Compound, Symmetry, Theory, Remark, Excess enthalpy over a mechanical mixture of Pm Sn2GeSi3N8 and Pm Hf2GeSi3N8 [meV atom⁻¹]
HfSnGeSi3N8, Pm, vdW-DF, doubtful: it includes the strain energy of another functional's geometry, -2.791